When rhombohedral F5K4Li (space group R-3m) is calculated with GGA-PBEsol, the density is 2.610 g/cm^3, the average nearest-neighbor distance is 2.520 Å, the lattice parameter a is 3.570 Å, the lattice parameter c is 44.67 Å and the K-site bond length averaged over the 6 nearest neighbours is 2.609 Å.

We ran SevenNet-l3i5 (machine-learned potential) on rhombohedral lithium bismuthate (space group R-3c) and found that its C44 is 63.49 GPa.